First-principles data

At the PBEsol level, Cd2SbBr (P3m1, no. 156) (at the lattice parameters of Cd2AsBr) (remark: doubtful) shows a mean carrier speed at the Fermi energy of 5.126 10⁵ m/s. At the RPBE level, HfRuN2 (P3m1, no. 156) shows a mean carrier speed at the Fermi energy of 2.611 10⁵ m/s. At the LDA level, AgGaSn (I4mm, no. 107) (+2% (001) biaxial strain) (remark: doubtful) shows a mean carrier speed at the Fermi energy of 10.93 10⁵ m/s. At the PBE level, TlInBi2 (P4/mmm, no. 123) (remark: doubtful) shows a mean carrier speed at the Fermi energy of 6.088 10⁵ m/s. At the optB86b-vdW level, ZrTiSi2 (P2/m, no. 10) (at the lattice parameters of ZrTiGe2) (remark: doubtful) shows a mean carrier speed at the Fermi energy of 2.995 10⁵ m/s. According to LDA (VWN), TiSTe (P3m1, no. 156) has a mean carrier speed at the Fermi energy of 2.550 10⁵ m/s. According to LDA, PtTe2 (P-3m1) (at 1.5 GPa) (remark: doubtful) has a mean carrier speed at the Fermi energy of 5.979 10⁵ m/s. At the SCAN level, YSc (P-6m2) (+1.2% biaxial strain in the (0001) plane) (remark: doubtful) shows a mean carrier speed at the Fermi energy of 2.468 10⁵ m/s. According to PBEsol, Eu2STe (R-3m, no. 166) has a mean carrier speed at the Fermi energy of 1.528 10⁵ m/s and a max. atomic spin moment m_s of 6.573 Bohr magnetons. According to r²SCAN, NiAg (R-3m) has a mean carrier speed at the Fermi energy of 3.317 10⁵ m/s. At the PBE+SOC level, SrGaSi2 (P4/mmm, no. 123) (at p = 0.5 GPa) (remark: doubtful) shows a mean carrier speed at the Fermi energy of 6.347 10⁵ m/s. According to TPSS, Au3Cd (Fm-3m, no. 225) (remark: doubtful) has a mean carrier speed at the Fermi energy of 14.00 10⁵ m/s. At the PBE level, InBSb2 (R3m, no. 160) (remark: doubtful) shows a mean carrier speed at the Fermi energy of 4.530 10⁵ m/s. According to LAK, Ru2CoAg (Pmmm, no. 47) (remark: doubtful) has a mean carrier speed at the Fermi energy of 4.510 10⁵ m/s. According to PBE, δ′-NbN (P63/mmc) (remark: doubtful) has a mean carrier speed at the Fermi energy of 4.517 10⁵ m/s. At the PBE+D3(BJ) level, In2NP (P-6m2, no. 187) shows a mean carrier speed at the Fermi energy of 2.263 10⁵ m/s. At the r²SCAN level, 1T-PdSe2 (P-3m1) (at 3 GPa) (remark: doubtful) shows a mean carrier speed at the Fermi energy of 5.531 10⁵ m/s. According to PBE, Mg2PdZn (P4/mmm, no. 123) (uniaxially strained by +1% along [001]) (remark: doubtful) has a mean carrier speed at the Fermi energy of 9.315 10⁵ m/s. According to LDA, simple cubic Bi (Pm-3m) (remark: doubtful) has a mean carrier speed at the Fermi energy of 16.74 10⁵ m/s. At the PBE level, ω-Ti (at p = 4 GPa) shows a mean carrier speed at the Fermi energy of 2.307 10⁵ m/s. At the WC level, Ta2MoLi (Fm-3m) (remark: doubtful) shows a mean carrier speed at the Fermi energy of 3.641 10⁵ m/s. According to vdW-DF-C09, L12 Ni3Pt (Pm-3m) (remark: doubtful) has a mean carrier speed at the Fermi energy of 2.377 10⁵ m/s. At the PBEsol level, NiAgCu (P3m1, no. 156) (remark: doubtful) shows a mean carrier speed at the Fermi energy of 4.670 10⁵ m/s. At the PW91 level, simple cubic Sb shows a mean carrier speed at the Fermi energy of 15.57 10⁵ m/s. According to LDA, NbInS2 (P-6m2, no. 187) (remark: doubtful) has a mean carrier speed at the Fermi energy of 4.465 10⁵ m/s. At the r2SCAN+rVV10 level, WSeTe (P3m1, no. 156) shows a mean carrier speed at the Fermi energy of 3.506 10⁵ m/s. At the LDA level, Mn2SeTe (P-6m2, no. 187) shows a mean carrier speed at the Fermi energy of 3.333 10⁵ m/s and a max. atomic spin moment m_s of 4.149 Bohr magnetons. According to r²SCAN, AgSn (P63/mmc, no. 194) (remark: doubtful) has a mean carrier speed at the Fermi energy of 11.28 10⁵ m/s. At the LDA level, CsCl-type AuLi (Pm-3m) (remark: doubtful) shows a mean carrier speed at the Fermi energy of 9.154 10⁵ m/s. At the PBEsol level, Mn2SSe (P-6m2, no. 187) shows a mean carrier speed at the Fermi energy of 2.951 10⁵ m/s and a max. atomic spin moment m_s of 3.633 Bohr magnetons. At the optB88-vdW level, WCoPtNi (Pmmm, no. 47) (remark: doubtful) shows a mean carrier speed at the Fermi energy of 2.242 10⁵ m/s. At the r²SCAN level, ScPt (Pm-3m, no. 221) (at the lattice parameters of ScRu) shows a mean carrier speed at the Fermi energy of 8.515 10⁵ m/s.